We ran r2SCAN meta-GGA on CaF2-type NiSi2 (+2.25% equibiaxial strain in (110), other strain components zero) and found that its mean distance to the nearest neighbour is 2.358 Å, its shortest distance from Si to its first shell of neighbours is 2.358 Å and its longest distance from Si to its first shell of neighbours is 2.375 Å.

We ran r2SCAN meta-GGA on monoclinic Ba4CoCuO6 (space group C2/m, No. 12) (remark: doubtful: two programs disagree under PBEsol) and found that its mean distance to the nearest neighbour is 2.117 Å.

When cubic SrZn2In (space group F-43m, No. 216) (at the lattice parameters of SrMg2In) is calculated with r2SCAN meta-GGA, the mean distance to the nearest neighbour is 3.280 Å and the mean distance from the Zn site to its 8 nearest neighbours is 3.280 Å.

We ran r2SCAN meta-GGA on NiAs-type TiS (-3.6% [1-100] uniaxial strain, lateral dimensions fixed) and found that its mean distance to the nearest neighbour is 2.440 Å, its shortest distance from S to its first shell of neighbours is 2.440 Å and its longest distance from S to its first shell of neighbours is 2.456 Å.

We ran r2SCAN meta-GGA on tetragonal LiBiOSe (space group P4/nmm, No. 129) (-2.25% equibiaxial strain in (001), other strain components zero) and found that its mean distance to the nearest neighbour is 2.403 Å, its shortest distance from O to its first shell of neighbours is 2.311 Å and its longest distance from O to its first shell of neighbours is 2.311 Å.

We ran r2SCAN meta-GGA on SrRuSi3 (space group I4mm) (on the lattice of SrRuGe3) and found that its mean distance to the nearest neighbour is 2.603 Å and its mean distance from the Si site to its first shell of neighbours is 2.593 Å.

When trigonal Hf2V4CN5 (space group P3m1, No. 156) (at the lattice parameters of Hf2Ti4CN5) is calculated with r2SCAN meta-GGA, the mean distance to the nearest neighbour is 2.143 Å and the mean distance from the V site to its 6 nearest neighbours is 2.142 Å.

We ran r2SCAN meta-GGA on pyroxene-type BiGaO3 (+1.5% equibiaxial strain in (010), other strain components zero) and found that its mean distance to the nearest neighbour is 1.924 Å, its shortest distance from Ga to its first shell of neighbours is 1.858 Å and its longest distance from Ga to its first shell of neighbours is 1.874 Å.

When tetragonal Ru2GaP (space group P4/mmm, No. 123) (at the lattice parameters of Ru2AlP) is calculated with r2SCAN meta-GGA, the mean distance to the nearest neighbour is 2.520 Å and the mean distance from the Ga site to its 14 nearest neighbours is 2.751 Å.

When orthorhombic Y3Sc2GaN6 (space group Cmmm, No. 65) (at the lattice parameters of Y3Sc2InN6) is calculated with HSE06 hybrid DFT, the mean distance to the nearest neighbour is 2.348 Å and the mean distance from the Ga site to its 6 nearest neighbours is 2.360 Å.

When cubic ZrSiO4 (space group F-43m, No. 216) (at the lattice parameters of TiSiO4) is calculated with HSE06 hybrid DFT, the mean distance to the nearest neighbour is 1.603 Å and the mean distance from the Zr site to its 4 nearest neighbours is 1.855 Å.

We ran r2SCAN meta-GGA on monoclinic BeMg3Te4 (space group Cm, No. 8) (-1.5% [010] uniaxial strain, lateral dimensions fixed) and found that its mean distance to the nearest neighbour is 2.616 Å, its shortest distance from Mg to its first shell of neighbours is 2.736 Å and its longest distance from Mg to its first shell of neighbours is 2.842 Å.

We ran r2SCAN meta-GGA on tetragonal Ni5Ag (space group P4/mmm, No. 123) (at the lattice parameters of Pd5Ag) (remark: doubtful: a control may not isolate what it is meant to, or may not be quite as described) and found that its mean distance to the nearest neighbour is 2.526 Å and its mean distance from the Ni site to its 12 nearest neighbours is 2.709 Å.

We ran r2SCAN meta-GGA on monoclinic AgCdGaSe3 (space group Cm, No. 8) (at the lattice parameters of AgCdInSe3) and found that its mean distance to the nearest neighbour is 2.534 Å and its mean distance from the Ga site to its 4 nearest neighbours is 2.502 Å.

When rhombohedral BaSbO3 (space group R-3, No. 148) (-2.25% equibiaxial strain in (11-20), other strain components zero) is calculated with HSE06 hybrid DFT, the mean distance to the nearest neighbour is 2.151 Å, the shortest distance from O to its first shell of neighbours is 1.976 Å and the longest distance from O to its first shell of neighbours is 2.221 Å.

We ran HSE06 hybrid DFT on orthorhombic CaMgSeS (space group Amm2, No. 38) (-3.6% [010] uniaxial strain, lateral dimensions fixed) and found that its mean distance to the nearest neighbour is 2.558 Å, its shortest distance from Ca to its first shell of neighbours is 2.716 Å and its longest distance from Ca to its first shell of neighbours is 2.986 Å.

When HgSc2SeTe3 (space group P1) (on the lattice of HgAl2SeTe3) is calculated with HSE06 hybrid DFT, the mean distance to the nearest neighbour is 2.648 Å and the mean distance from the Sc site to its 4 nearest neighbours is 2.700 Å.

When 2H-WS2 (space group P63/mmc) (+4.5% shear strain between [0001] and [1-100]) is calculated with HSE06+D3, the mean distance to the nearest neighbour is 2.390 Å, the shortest distance from S to its first shell of neighbours is 2.390 Å and the longest distance from S to its first shell of neighbours is 2.392 Å.

We ran r2SCAN meta-GGA on orthorhombic ordered Hf0.5Zr0.5O2 (space group Cmmm, No. 65) (+1.5% equibiaxial strain in (100), other strain components zero) and found that its mean distance to the nearest neighbour is 2.100 Å, its shortest distance from Hf to its first shell of neighbours is 2.084 Å and its longest distance from Hf to its first shell of neighbours is 2.115 Å.

When Au3ZnAl2 (space group P4/mmm) (on the lattice of Ni3ZnAl2) is calculated with r2SCAN meta-GGA, the mean distance to the nearest neighbour is 2.465 Å and the mean distance from the Au site to its 8 nearest neighbours is 2.476 Å.

We ran r2SCAN meta-GGA on monoclinic MoRh (space group P2/m, No. 10) (at the lattice parameters of NbRh) and found that its mean distance to the nearest neighbour is 2.758 Å and its mean distance from the Mo site to its 12 nearest neighbours is 2.808 Å.

When B3 BeSe (+1.6% equibiaxial strain in (110), other strain components zero) is calculated with r2SCAN meta-GGA, the mean distance to the nearest neighbour is 2.254 Å, the shortest distance from Se to its first shell of neighbours is 2.254 Å and the longest distance from Se to its first shell of neighbours is 2.269 Å.

We ran r2SCAN meta-GGA on orthorhombic NiPt3 (space group Pmmm, No. 47) (at the lattice parameters of NiCu3) and found that its mean distance to the nearest neighbour is 2.450 Å and its mean distance from the Pt site to its 12 nearest neighbours is 2.513 Å.

When orthorhombic CaAg3Ga2 (space group Cmmm, No. 65) (+2% equibiaxial strain in (001), other strain components zero) is calculated with r2SCAN meta-GGA, the mean distance to the nearest neighbour is 2.816 Å, the shortest distance from Ag to its first shell of neighbours is 2.729 Å and the longest distance from Ag to its first shell of neighbours is 3.538 Å.